Simulation summary

Formula, Space group, Method, Electron effective mass [m_e]
lithium silver aluminum selenide LiAgAl2Se4, I-4, r²SCAN, 0.21